First-principles data

Hf3NbC2Si2 (P3m1) / revTPSS / calculated bandgap energy 0.00 eV
C8H6Te2 (P21/c), at 2 GPa / r²SCAN+D3(BJ) / atomic volume 11.9 Å³ per atom
Rh3Ni7 (C2/m), -1% biaxial strain in the (100) plane / PBEsol / longest Rh–neighbour distance in the first coordination sphere 2.588 angstrom / out-of-plane strain ε_⊥ for the (100) orientation 0.777 %
Ag3Ni2F7 (No. 139), external pressure of 16 GPa / BEEF-vdW / largest local magnetic moment (spin contribution) 1.716 μ_B
LaAg3O4 (No. 223) / r²SCAN+D3(BJ) / ΔH_f -1.26 eV per atom
Ba2Cu2Cr2TeS5 (No. 6) / HSEsol / largest local magnetic moment (spin contribution) 3.079 μ_B
Ba2PH (P4/nmm), on the lattice of Ba2AsH / r²SCANh / calculated minimum direct band gap 1.530 eV
YScAl4 (No. 51) / LDA (remark: doubtful: it includes the strain energy of another functional's geometry) / ΔH_f -0.54 eV per atom
Ge3Sn2SeTe4 (No. 44) / HSE06 / calculated minimum direct band gap 0.351 eV
CoPtPd2 (No. 119) / r2SCAN / atomic volume 14.2 Å³ per atom
Ga6AlN2As5 (No. 8), -2.4% axial strain in the [010] direction / r2SCAN / energy relative to the unstrained structure 4.948 meV per atom / σ_uniaxial (tensile > 0) -3.548 GPa
PaRu2In (No. 225), -1.6% isotropic strain within the (001) plane / PET-MAD-S 1.6 (machine-learned potential) (remark: without LO-TO splitting) / highest-frequency Γ mode without LO–TO splitting 170 cm⁻¹
tetragonal scheelite LuNbO4, +1.6% isotropic strain within the (001) plane / HSE06 / calculated bandgap energy 5.42 eV
In3PtAu2 (No. 123), at the lattice parameters of Mg3PtAu2 / HSE03 / DOS near E_F (about ±0.2 eV) 0.198 states/eV per atom
CoTeO (No. 129) / PET-OMat-S (machine-learned potential) (remark: doubtful: it relaxed to a cell whose proportions differ from the given one's by over 8%) / Hill shear modulus 22.15 GPa / VRH-averaged elastic modulus E 57.46 GPa / single-crystal elastic constant C11 162.4 GPa / single-crystal elastic constant C12 112.8 GPa / single-crystal elastic constant C13 8.25 GPa / single-crystal elastic constant C33 29.27 GPa
MgV2O5 (No. 63), [001]–[100] shear strain: +1.12% / HSE06 / largest local magnetic moment (spin contribution) 1.030 μ_B